DFT results

the gas-phase dissociation YH2(OH) → YH2 + OH
functional: ωB97M-V//ωB97X-D3(BJ)
remark: not checked against measurements
bond cleavage energy at 0 K: 5.67 eV

gas-phase reaction BBr3 + H2S → BBr2(SH) + HBr
functional: CCSD(T)//PBE0-D3(BJ)
remark: not checked against measurements; the barrier from the reactants' complex may be much higher
Δ‡H (one step, 298 K, from separated reactants): 74.1 kJ mol⁻¹